DFT results

| Crystal | System | Functional | Remark | log10 k∞ (s⁻¹) at 200 °C | log10 k∞ (s⁻¹) at 300 °C | log10 k∞ (s⁻¹) at 400 °C |
|---|---|---|---|---|---|---|
| gas-phase reaction S(OiPr)2 → SH(OiPr) + Me2CO | - | transition-state theory on ωB97M(2)//PBE0-D3(BJ) | not checked against measurements | -10.8 | -6.5 | -3.5 |
| gas-phase reaction Ag(NEt2) → Ag(NHEt) + C2H4 | - | transition-state theory on ωB97M(2)//PBE0-D3(BJ) | not checked against measurements; the program warned about an electronic state | -11.2 | -6.8 | -3.8 |
| the gas-phase reaction InH2(SiH3) → InH + SiH4 | - | transition-state theory on ωB97M(2)//PBE0-D3(BJ) | not checked against measurements | -4.7 | -1.8 | 0.2 |
| gas-phase reaction TaF4(NEtMe) → TaHF4 + MeN=CHMe | - | transition-state theory on ωB97M(2)//PBE0-D3(BJ) | not checked against measurements; the saddle lies below the separated products | -5.9 | -2.6 | -0.3 |
| the gas-phase reaction GaH2(NMe2) → GaH + HNMe2 | - | transition-state theory on PBE0-D3(BJ) | not checked against measurements | -12.6 | -7.9 | -4.7 |
| the gas-phase reaction WHCl4 → WCl3 + HCl | - | transition-state theory on ωB97M-V//PBE0-D3(BJ) | not checked against measurements; spin-contaminated; the products need a change of spin | -3.8 | -0.7 | 1.5 |
| gas-phase reaction Sr(OEt)2 → Sr(OH)(OEt) + C2H4 | - | transition-state theory on PBE0-D3(BJ) | not checked against measurements | -14.6 | -9.8 | -6.4 |
| gas-phase reaction Li(OtBu) → Li(OH) + Me2C=CH2 | - | transition-state theory on r²SCAN-D4//PBE0-D3(BJ) | not checked against measurements | -12.4 | -7.8 | -4.5 |
| the gas-phase reaction W(NtBu)2(OiPr)2 → W(NtBu)2H(OiPr) + Me2CO | - | transition-state theory on ωB97M-V//PBE0-D3(BJ) | not checked against measurements | -3.9 | -0.8 | 1.4 |
| gas-phase reaction AsH2Br → AsH + HBr | - | transition-state theory on CCSD(T)//ωB97M-V | not checked against measurements; the products need a change of spin | -12.3 | -7.7 | -4.4 |
| the gas-phase reaction ZnH(OEt) → ZnH2 + MeCHO | - | transition-state theory on CCSD(T)//PBE0-D3(BJ) | not checked against measurements | -2.7 | 0.1 | 2.1 |
| gas-phase reaction TaF4(NHtBu) → TaF4(NH2) + Me2C=CH2 | - | transition-state theory on PBE0-D3(BJ) | not checked against measurements | -10.8 | -6.3 | -3.2 |
| the gas-phase reaction MoHCl3(NCMe)2 → MoCl2(NCMe)2 + HCl | NCMe: acetonitrile | transition-state theory on CCSD(T)//PBE0-D3(BJ) | not checked against measurements; the products need a change of spin | -2.5 | 0.4 | 2.4 |
| gas-phase reaction Zr(NMe2)3(NEtMe) → Zr(NHMe)(NMe2)3 + C2H4 | - | transition-state theory on CCSD(T)//PBE0-D3(BJ) | not checked against measurements | -17.1 | -11.8 | -8.1 |
| the gas-phase reaction TeH(tBu) → Te + isobutane | - | transition-state theory on ωB97M(2)//PBE0-D3(BJ) | not checked against measurements; the products need a change of spin | -4.8 | -1.6 | 0.6 |
| gas-phase reaction ZrCp(OiPr)3 → ZrCpH(OiPr)2 + Me2CO | - | transition-state theory on r²SCAN-D4//PBE0-D3(BJ) | not checked against measurements; the saddle lies below the separated products | -8.5 | -4.8 | -2.1 |
| gas-phase reaction BiH2(iPr) → BiH3 + propene | - | transition-state theory on ωB97M(2)//ωB97M-V | not checked against measurements | -11.5 | -7.1 | -4.0 |
| gas-phase reaction InCl2(OEt) → InHCl2 + MeCHO | - | transition-state theory on r²SCAN-D4//PBE0-D3(BJ) | not checked against measurements | 1.0 | 3.2 | 4.7 |
| gas-phase reaction Bi(NEtMe)3 → BiH(NEtMe)2 + MeN=CHMe | - | transition-state theory on ωB97M-V//PBE0-D3(BJ) | not checked against measurements | -8.5 | -4.6 | -1.9 |
| gas-phase reaction TiCp2HMe → TiCp2 + CH4 | - | transition-state theory on CCSD(T)//PBE0-D3(BJ) | not checked against measurements; the products need a change of spin | 5.0 | 6.3 | 7.3 |
| the gas-phase reaction AlMe2(OtBu) → AlMe2(OH) + Me2C=CH2 | - | transition-state theory on PBE0-D3(BJ) | not checked against measurements | -13.9 | -9.1 | -5.7 |
| the gas-phase reaction Ca(OiPr)2 → Ca(OH)(OiPr) + propene | - | transition-state theory on PBE0-D3(BJ) | not checked against measurements | -15.8 | -10.7 | -7.1 |
| gas-phase reaction SiF3(OEt) → SiHF3 + MeCHO | - | transition-state theory on ωB97M-V//PBE0-D3(BJ) | not checked against measurements | -20.7 | -14.8 | -10.6 |
| the gas-phase reaction GeH3(NHtBu) → GeH2 + tBuNH2 | - | transition-state theory on PBE0-D3(BJ) | not checked against measurements | -10.5 | -6.3 | -3.4 |